DFT results

1. Si₄W₃ in I4/mmm: r2SCAN heat of formation -0.27 eV/atom
2. LaTiPd2 in P4/mmm: rev-vdW-DF2 (remark: doubtful: it includes the strain energy of another functional's geometry) heat of formation -0.58 eV/atom
3. Al₂GaSb₃ in C222: vdW-DF3-opt2 heat of formation -0.16 eV/atom
4. Co₂FeMnNi₆ in Pm: HSE06 (remark: doubtful: the cell isn't fully relaxed) heat of formation -0.07 eV/atom
5. GeSiTa in I4mm: MACE-MPA-0 (machine-learned potential) heat of formation -0.28 eV/atom
6. Ge₂Ta₃Zr in Fmm2: r2SCAN heat of formation -0.43 eV/atom
7. AuTi₂V in P4/mmm: PBEsol heat of formation -0.27 eV/atom
8. As₃PSe₂Te₄ in Cm: SCAN+rVV10 heat of formation 0.00 eV/atom
9. LiAlI4 in I-4: PBEsol heat of formation -1.06 eV/atom
10. AgCuIn₂S₂Te₂ in C2: MACE-MPA-0 (machine-learned potential) heat of formation -0.36 eV/atom
11. Cu₂O₂PbS₂Sr in P3m1: HSE06 (remark: doubtful: it includes the strain energy of another functional's geometry) heat of formation -0.89 eV/atom
12. CdSnTe₂ in R3̄m: BEEF-vdW heat of formation -0.30 eV/atom
13. CdBi2PbO6 in R3: SCAN+rVV10 heat of formation -1.16 eV/atom
14. GaO₄P in I4̄: PBEsol heat of formation -2.21 eV/atom; vs lab value: GaO4P (trigonal, P3121): formation enthalpy = -1413 kJ/mol, or -2.441 eV/atom
15. CdMn₂O₄Zn in I4̄2m: HSE06 (remark: not the ground state) heat of formation -1.56 eV/atom
16. Pd6AgAu3Sn2 in Cm: WC heat of formation -0.30 eV/atom
17. Au₄LuSn in P6/mmm: PET-OMat-S (machine-learned potential) heat of formation -0.46 eV/atom
18. CCuNb₂ in R3̄m: RPA@r2SCAN heat of formation -0.27 eV/atom
19. CdSSe₂Te₃Zn₅ in Cm: r2SCAN heat of formation -0.68 eV/atom
20. CuORb in I4/mmm: r2SCAN+D3(BJ)-ATM heat of formation -1.07 eV/atom
21. Nb₃Sn₂W in Amm2: LAK (remark: doubtful: it includes the strain energy of another functional's geometry) heat of formation 0.05 eV/atom
22. Ba₂LaO₆Ta in C2/m: r2SCAN heat of formation -3.38 eV/atom
23. CHf₂InTi in P4/mmm: rev-vdW-DF2 (remark: doubtful: it includes the strain energy of another functional's geometry) heat of formation -0.56 eV/atom
24. MnNiSi₄ in P4/mmm: r2SCAN heat of formation -0.19 eV/atom